compound & space group & system & method & computed VBM–CBM gap [eV] & lab value \\
\hline
zinc-blende GaP & F-43m & -2.25% biaxial strain in the (001) plane & GGA-PBEsol & 1.20 & GaP (F-43m): band gap 2.25 eV (p-type) \\
rhombohedral potassium niobate & - & - & GGA-PBE & 2.46 & - \\
Cd$_{3}$STe$_{2}$ & I$\bar{4}$m2 & - & GGA-PBEsol & 0.50 & - \\
half-Heusler PtScSb & - & - & GGA-PBEsol & 0.67 & - \\